Within r²SCAN+D3(BJ), 1T-HfTe$_{2}$ (space group P$\bar{3}$m1) is found to have a density of 7.821 g cm⁻³, a mean nearest-neighbor separation of 2.878 angstrom, a cell parameter a of 3.967 angstrom, a lattice constant c of 6.757 angstrom and an average distance from the Te site to its 3 nearest neighbors of 2.878 angstrom. Measurements on HfTe2 (P-3m1) find a = 3.95, c = 6.66 Å (hexagonal). Al3BP4 (space group Amm2) was studied in HSE06, where its density equals 2.470 g cm⁻³, its mean nearest-neighbor separation equals 2.180 angstrom, its cell parameter a equals 3.685 angstrom, its length of lattice vector b equals 7.430 angstrom, its lattice constant c equals 10.59 angstrom and its average distance from the Al site to its 4 nearest neighbors equals 2.337 angstrom.